Relaxed structures from a DFT study of Si2Cl6 adsorbed on Si-terminated Mo3Si(110) precovered with 14.8 F per nm²

They can include metastable forms and reference structures, such as a clean host or a free molecule. Learned potentials proposed many of the starting structures, and made any amorphous part.

A slab (Cl6F20Mo48Si26), relaxed in rev-vdW-DF2 with the first 32 atoms held:
100
Lattice="11.9807 0 0 -3.9936 11.2955 0 0 0 27.5" pbc="T T F"
Si 5.99 0 6
Si 9.984 1.412 6
Si 1.997 2.824 6
Si 5.99 4.236 6
Si -1.997 5.648 6
Si 1.997 7.06 6
Si 5.99 8.472 6
Si -1.997 9.884 6
Mo 0.499 0.706 6.865
Mo 3.494 0.706 6.865
Mo -0.499 3.53 6.865
Mo 8.486 3.53 6.865
Mo 4.493 6.354 6.865
Mo 7.488 6.354 6.865
Mo 0.499 9.178 6.865
Mo 3.494 9.178 6.865
Mo 7.987 0.706 7.729
Mo 5.99 2.118 7.729
Mo 3.994 3.53 7.729
Mo 1.997 4.942 7.729
Mo 0 6.354 7.729
Mo -1.997 7.766 7.729
Mo 7.987 9.178 7.729
Mo 5.99 10.589 7.729
Mo 1.498 2.118 8.594
Mo 10.483 2.118 8.594
Mo 6.489 4.942 8.594
Mo 9.485 4.942 8.594
Mo 2.496 7.766 8.594
Mo 5.491 7.766 8.594
Mo -1.498 10.589 8.594
Mo 1.498 10.589 8.594
Si 4 1.428 9.421
Si 7.963 2.827 9.431
Si 0.024 4.232 9.431
Si 3.986 5.632 9.421
Si 0.014 8.453 9.409
Si 3.978 9.902 9.409
Si 0.007 0.006 9.45
Si 7.98 7.054 9.45
Mo -2.537 9.132 10.279
Mo 6.53 9.224 10.278
Mo 9.439 0.647 10.393
Mo 6.518 0.768 10.371
Mo 5.457 3.485 10.399
Mo 2.53 3.575 10.4
Mo 1.468 6.29 10.371
Mo -1.452 6.413 10.394
Mo 9.984 3.532 11.024
Mo -0.08 2.088 11.128
Mo 8.065 4.972 11.126
Mo 4.024 7.768 11.068
Mo -0.029 10.588 11.071
Mo 1.976 0.73 11.174
Mo 6.011 6.332 11.174
Mo 1.995 9.174 11.176
Mo 4.461 1.891 11.969
Mo 7.51 2.243 11.988
Mo 0.475 4.816 11.988
Mo 3.527 5.17 11.969
Mo 8.428 7.836 12.034
Mo -0.46 7.986 11.961
Mo 4.451 10.37 11.957
Mo 7.547 10.519 12.034
Si 6 8.429 12.824
Si -2.006 9.932 12.824
Si 2.019 7.673 13.233
Si 1.963 10.698 13.216
Si 10.558 1.755 13.303
Si 9.422 5.299 13.298
Si 1.921 1.976 13.369
Si 6.068 5.093 13.373
F 5.904 1.115 13.544
F 2.091 5.96 13.545
F 8.895 1.733 13.665
F 6.565 3.521 13.706
F 1.427 3.55 13.705
F -0.899 5.325 13.678
F 3.526 2.263 13.914
F 4.464 4.806 13.917
F 9.138 6.833 13.945
F 0.439 7.679 13.941
F 3.543 10.677 13.925
F 10.846 0.224 13.953
F 5.662 8.308 14.403
F -1.686 10.058 14.407
F 2.862 8.055 14.537
F 1.121 10.318 14.522
F 11.002 2.638 14.56
F 8.968 4.424 14.558
F 1.382 1.274 14.695
F 6.609 5.799 14.698
Cl 8.166 8.966 16.418
Cl 8.672 0.389 16.666
Cl 5.248 7.868 17.68
Cl -0.322 1.314 17.843
Si 6.838 9.12 17.97
Si 10.082 0.04 18.117
Cl 7.797 8.626 19.711
Cl 9.234 0.362 19.952

A slab (Cl6F20Mo48Si26), relaxed in rev-vdW-DF2 with the first 32 atoms held:
100
Lattice="11.9807 0 0 -3.9936 11.2955 0 0 0 27.5" pbc="T T F"
Si 5.99 0 6
Si 9.984 1.412 6
Si 1.997 2.824 6
Si 5.99 4.236 6
Si -1.997 5.648 6
Si 1.997 7.06 6
Si 5.99 8.472 6
Si -1.997 9.884 6
Mo 0.499 0.706 6.865
Mo 3.494 0.706 6.865
Mo -0.499 3.53 6.865
Mo 8.486 3.53 6.865
Mo 4.493 6.354 6.865
Mo 7.488 6.354 6.865
Mo 0.499 9.178 6.865
Mo 3.494 9.178 6.865
Mo 7.987 0.706 7.729
Mo 5.99 2.118 7.729
Mo 3.994 3.53 7.729
Mo 1.997 4.942 7.729
Mo 0 6.354 7.729
Mo -1.997 7.766 7.729
Mo 7.987 9.178 7.729
Mo 5.99 10.589 7.729
Mo 1.498 2.118 8.594
Mo 10.483 2.118 8.594
Mo 6.489 4.942 8.594
Mo 9.485 4.942 8.594
Mo 2.496 7.766 8.594
Mo 5.491 7.766 8.594
Mo -1.498 10.589 8.594
Mo 1.498 10.589 8.594
Si 4 1.428 9.421
Si 7.964 2.827 9.431
Si 0.024 4.232 9.431
Si 3.987 5.632 9.422
Si 0.014 8.453 9.409
Si 3.978 9.902 9.409
Si 0.007 0.006 9.45
Si 7.98 7.054 9.45
Mo -2.536 9.132 10.279
Mo 6.53 9.224 10.278
Mo 9.439 0.647 10.393
Mo 6.518 0.768 10.371
Mo 5.458 3.485 10.399
Mo 2.53 3.575 10.4
Mo 1.468 6.29 10.371
Mo -1.452 6.413 10.394
Mo 9.985 3.531 11.025
Mo -0.079 2.087 11.128
Mo 8.065 4.971 11.125
Mo 4.024 7.769 11.069
Mo -0.029 10.588 11.071
Mo 1.976 0.73 11.173
Mo 6.012 6.332 11.174
Mo 1.995 9.173 11.176
Mo 4.46 1.892 11.969
Mo 7.511 2.242 11.988
Mo 0.476 4.816 11.988
Mo 3.527 5.17 11.969
Mo 8.428 7.836 12.033
Mo -0.46 7.986 11.961
Mo 4.451 10.37 11.957
Mo 7.547 10.519 12.033
Si 6.001 8.43 12.826
Si -2.006 9.932 12.824
Si 2.02 7.673 13.233
Si 1.959 10.699 13.213
Si 10.559 1.753 13.304
Si 9.427 5.294 13.295
Si 1.922 1.978 13.367
Si 6.07 5.094 13.373
F 5.902 1.117 13.544
F 2.093 5.962 13.546
F 8.896 1.727 13.668
F 6.567 3.521 13.706
F 1.426 3.552 13.705
F -0.894 5.321 13.68
F 3.526 2.266 13.912
F 4.466 4.808 13.917
F 9.144 6.829 13.938
F 0.44 7.679 13.941
F 3.539 10.678 13.922
F 10.852 0.222 13.952
F 5.669 8.314 14.407
F -1.688 10.06 14.407
F 2.863 8.057 14.537
F 1.118 10.318 14.521
F 11.002 2.635 14.562
F 8.97 4.422 14.556
F 1.384 1.275 14.694
F 6.612 5.8 14.697
Cl 8.259 8.762 16.419
Cl 8.756 0.176 16.657
Cl 5.352 7.667 17.704
Cl -0.23 1.122 17.794
Si 6.938 8.929 17.975
Si 6.185 11.145 18.1
Cl 7.906 8.455 19.716
Cl 9.348 0.194 19.939

A slab (Cl6F20Mo48Si26), relaxed in rev-vdW-DF2 with the first 32 atoms held:
100
Lattice="11.9807 0 0 -3.9936 11.2955 0 0 0 27.5" pbc="T T F"
Si 5.99 0 6
Si 9.984 1.412 6
Si 1.997 2.824 6
Si 5.99 4.236 6
Si -1.997 5.648 6
Si 1.997 7.06 6
Si 5.99 8.472 6
Si -1.997 9.884 6
Mo 0.499 0.706 6.865
Mo 3.494 0.706 6.865
Mo -0.499 3.53 6.865
Mo 8.486 3.53 6.865
Mo 4.493 6.354 6.865
Mo 7.488 6.354 6.865
Mo 0.499 9.178 6.865
Mo 3.494 9.178 6.865
Mo 7.987 0.706 7.729
Mo 5.99 2.118 7.729
Mo 3.994 3.53 7.729
Mo 1.997 4.942 7.729
Mo 0 6.354 7.729
Mo -1.997 7.766 7.729
Mo 7.987 9.178 7.729
Mo 5.99 10.589 7.729
Mo 1.498 2.118 8.594
Mo 10.483 2.118 8.594
Mo 6.489 4.942 8.594
Mo 9.485 4.942 8.594
Mo 2.496 7.766 8.594
Mo 5.491 7.766 8.594
Mo -1.498 10.589 8.594
Mo 1.498 10.589 8.594
Si 4 1.428 9.421
Si 7.963 2.827 9.431
Si 0.024 4.233 9.431
Si 3.987 5.631 9.421
Si 0.015 8.453 9.409
Si 3.978 9.902 9.409
Si 0.007 0.006 9.45
Si 7.98 7.054 9.45
Mo -2.536 9.131 10.278
Mo 6.531 9.224 10.277
Mo 9.439 0.647 10.394
Mo 6.519 0.768 10.372
Mo 5.458 3.484 10.399
Mo 2.53 3.575 10.4
Mo 1.468 6.291 10.371
Mo -1.452 6.413 10.394
Mo 9.984 3.529 11.026
Mo -0.078 2.089 11.126
Mo 8.066 4.973 11.127
Mo 4.024 7.769 11.068
Mo -0.029 10.588 11.07
Mo 1.975 0.729 11.173
Mo 6.011 6.331 11.172
Mo 1.995 9.175 11.177
Mo 4.458 1.891 11.969
Mo 7.513 2.244 11.989
Mo 0.475 4.817 11.988
Mo 3.527 5.17 11.969
Mo 8.428 7.838 12.034
Mo -0.46 7.985 11.96
Mo 4.452 10.37 11.959
Mo 7.547 10.518 12.034
Si 5.999 8.426 12.822
Si -2.005 9.931 12.824
Si 2.02 7.672 13.232
Si 1.962 10.696 13.218
Si 10.548 1.762 13.299
Si 9.418 5.305 13.299
Si 1.917 1.975 13.369
Si 6.069 5.09 13.37
F 5.895 1.113 13.545
F 2.092 5.959 13.545
F 8.888 1.729 13.679
F 1.422 3.549 13.704
F 6.565 3.516 13.703
F -0.902 5.33 13.676
F 10.844 0.229 13.939
F 3.521 2.263 13.913
F 4.465 4.804 13.915
F 0.441 7.679 13.94
F 3.542 10.683 13.926
F 9.132 6.837 13.95
F 5.661 8.286 14.4
F -1.675 10.055 14.405
F 2.865 8.054 14.535
F 1.122 10.313 14.525
F 10.999 2.637 14.559
F 8.968 4.425 14.557
F 1.378 1.271 14.694
F 6.612 5.792 14.695
Cl 8.046 9.327 16.395
Cl 5.071 10.841 16.735
Si 6.349 9.45 17.538
Cl 5.421 7.631 17.642
Cl -0.104 0.684 19.539
Si 6.956 10.159 19.68
Cl 8.239 8.799 20.516
Cl 5.282 10.331 20.847

A slab (F20Mo48Si24), relaxed in rev-vdW-DF2 with the first 32 atoms held:
92
Lattice="11.9807 0 0 -3.9936 11.2955 0 0 0 27.5" pbc="T T F"
Si 5.99 0 6
Si 9.984 1.412 6
Si 1.997 2.824 6
Si 5.99 4.236 6
Si -1.997 5.648 6
Si 1.997 7.06 6
Si 5.99 8.472 6
Si -1.997 9.884 6
Mo 0.499 0.706 6.865
Mo 3.494 0.706 6.865
Mo -0.499 3.53 6.865
Mo 8.486 3.53 6.865
Mo 4.493 6.354 6.865
Mo 7.488 6.354 6.865
Mo 0.499 9.178 6.865
Mo 3.494 9.178 6.865
Mo 7.987 0.706 7.729
Mo 5.99 2.118 7.729
Mo 3.994 3.53 7.729
Mo 1.997 4.942 7.729
Mo 0 6.354 7.729
Mo -1.997 7.766 7.729
Mo 7.987 9.178 7.729
Mo 5.99 10.589 7.729
Mo 1.498 2.118 8.594
Mo 10.483 2.118 8.594
Mo 6.489 4.942 8.594
Mo 9.485 4.942 8.594
Mo 2.496 7.766 8.594
Mo 5.491 7.766 8.594
Mo -1.498 10.589 8.594
Mo 1.498 10.589 8.594
Si 0.007 0.006 9.449
Si 4 1.428 9.422
Si 7.964 2.827 9.43
Si 0.024 4.233 9.43
Si 3.987 5.632 9.421
Si 7.98 7.054 9.449
Si 0.015 8.453 9.409
Si 3.978 9.902 9.41
Mo -2.536 9.132 10.278
Mo 6.53 9.224 10.278
Mo 9.439 0.647 10.394
Mo 6.518 0.769 10.371
Mo 5.457 3.485 10.399
Mo 2.53 3.575 10.399
Mo 1.469 6.292 10.371
Mo -1.451 6.413 10.393
Mo 9.984 3.53 11.024
Mo -0.078 2.088 11.125
Mo 8.065 4.972 11.125
Mo 4.025 7.769 11.071
Mo -0.031 10.586 11.071
Mo 1.976 0.728 11.174
Mo 6.012 6.332 11.173
Mo 1.997 9.177 11.177
Mo 4.459 1.891 11.968
Mo 7.513 2.244 11.987
Mo 0.475 4.817 11.987
Mo 3.528 5.169 11.968
Mo 8.428 7.832 12.029
Mo -0.459 7.986 11.962
Mo 4.452 10.369 11.962
Mo 7.546 10.523 12.029
Si 6.005 8.43 12.828
Si -2.011 9.926 12.828
Si 2.024 7.666 13.225
Si 1.969 10.692 13.224
Si 10.549 1.756 13.295
Si 9.421 5.305 13.294
Si 1.918 1.975 13.367
Si 6.069 5.085 13.366
F 5.897 1.107 13.544
F 2.092 5.954 13.543
F 8.889 1.729 13.674
F 1.423 3.549 13.702
F 6.565 3.512 13.701
F -0.9 5.332 13.675
F 10.837 0.225 13.946
F 3.523 2.262 13.912
F 4.465 4.798 13.912
F 9.132 6.835 13.945
F 0.448 7.678 13.939
F 3.545 10.678 13.939
F 5.722 8.318 14.419
F -1.73 10.038 14.419
F 2.876 8.048 14.524
F 1.117 10.309 14.523
F 11 2.636 14.552
F 8.968 4.424 14.55
F 1.379 1.273 14.693
F 6.608 5.788 14.691
